* Ta_i in amorphous SiO2, mean over cells' lowest sites: r2SCAN+rVV10 on r2SCAN geometries (remark: not checked against measurements; a learned potential made the glass) (2+/3+) charge transition level above the VBM 1.19 eV, (+/2+) charge transition level above the VBM 2.10 eV, (0/+) charge transition level above the VBM 3.30 eV
* baddeleyite-type HfO2, O vacancy next to interstitial H, on the O site with 4 Hf neighbours at a mean 2.20 Å, net spin 0 μB at charge -1 and 1 μB at charge -2: HISS (remark: this method missed its lab check) (2-/-) charge transition level above the VBM 6.18 eV, (2-/-) charge transition level below the CBM 0.40 eV
* single Cs atom adsorbed on a suspended 2H-WSe2 monolayer: r2SCAN+rVV10 (remark: a shallow level, mostly set by the cell's size; depends on the cell's size; such values missed their lab check) (0/+) charge transition level above the VBM 1.36 eV, donor ionization energy (0/+) 0.35 eV, position of the +1/0 defect transition level relative to E_vac -3.99 eV
* substitutional Al on the S site in freestanding 1T-HfS2 monolayer: r2SCAN+rVV10 + spin-orbit coupling (remark: such values missed their lab check) (+/2+) charge transition level above the VBM 1.05 eV, (+/2+) charge transition level below the CBM 0.52 eV, position of the +2/+1 defect transition level relative to E_vac -5.59 eV
* Al1 N1, substitutional Ga on the Al site next to the Al vacancy, net spin 3 μB at charge 0 and 2 μB at charge -1: DD-r2SCAN acceptor ionization energy (-/0) 2.50 eV, (-/0) charge transition level below the CBM 4.15 eV
* ordered Hf0.5Zr0.5O2 (space group No. 4), substitutional Mn on the Hf site, an ordered alloy: DD-RSH-CAM (remark: less sure for a partly filled d or f shell; a charge may not be stable; the carriers may be the host's own; this method missed its lab check) (+/2+) charge transition level above the VBM 1.10 eV, (+/2+) charge transition level below the CBM 5.62 eV, (3-/2-) charge transition level above the VBM 6.58 eV, (3-/2-) charge transition level below the CBM 0.14 eV
* ordered Ga0.875Al0.125As (space group No. 216), substitutional Au on the Al site, an ordered alloy: DD-RSH-CAM (remark: spin-orbit coupling matters here, and is left out; may be too deep; less sure for a partly filled d or f shell) (2-/-) charge transition level above the VBM 0.91 eV, (2-/-) charge transition level below the CBM 0.80 eV
* ordered In0.25Al0.75As (space group No. 215), substitutional Pb on the Al site, an ordered alloy: HSE (remark: spin-orbit coupling matters here, and is left out; this method missed its lab check) (0/+) charge transition level above the VBM 1.41 eV, donor ionization energy (0/+) 0.74 eV, acceptor ionization energy (-/0) 1.78 eV, (-/0) charge transition level below the CBM 0.37 eV